{"formula": "CdAlPS", "sg": "R3m", "xc": "r²SCAN", "directional harmonic mean hole mass ⟨1/m_h*⟩⁻¹ [m0]": 0.375}
{"formula": "CuGa3P2S2", "sg": "P-4m2", "xc": "PBEsol", "directional harmonic mean hole mass ⟨1/m_h*⟩⁻¹ [m0]": 0.317, "shear modulus (VRH average) [GPa]": 43.86, "E_VRH [GPa]": 112.5, "stiffness matrix element C11 [GPa]": 157.4, "stiffness matrix element C12 [GPa]": 36.03}